DFT-r2SCAN gives KBiO2 (C2/c) (+1% biaxial strain in the (010) plane) a calculated bandgap of 2.13 eV.
M06 gives Mg2Al2S3Te2 (P-3m1) a calculated bandgap of 3.65 eV.
HSEsol gives ordered Cd₀.₆₂₅Mg₀.₃₇₅Se₀.₅Te₀.₅ (R3m) a calculated bandgap of 1.22 eV.
DFT-HSE06 predicts that ordered K₃CuI₀.₅Br₁.₅ (C2) (with the lattice vectors of K₆Au₂IBr₃) has a calculated bandgap of 2.62 eV.
DD-r²SCANH predicts that BiSBr (P21/m) (+1.6% biaxial strain in the (100) plane) has a calculated bandgap of 2.55 eV. When unstrained BiSBr (Pnma) is measured, the optical gap is 1.96 eV (optical absorption).
DFT-HSE06 predicts that TiCuAl₂ (P4/mmm) (with the lattice vectors of ScCuAl₂) has a calculated bandgap of 0.00 eV.
DFT (LDA) gives HgIn₂PbCl₄ (C2/m) a calculated bandgap of 0.66 eV.
PBEsol+DMFT gives V₃S₂Se₄ (P3̄m1) a calculated bandgap of 0.00 eV.
DFT-PBEsol gives Cu₆Ag₂Ge (Imm2) a calculated bandgap of 0.00 eV.
DFT-HSE06 predicts that Ga₃B₄P₇ (R3m) (with the lattice vectors of Ga₃B₄As₇) has a calculated bandgap of 1.52 eV.
DFT (LDA) gives Pt₈Sn (I4/mmm) a calculated bandgap of 0.00 eV.
DFT-HSE06 gives HfV₃N₄ (Pmm2) a calculated bandgap of 0.00 eV.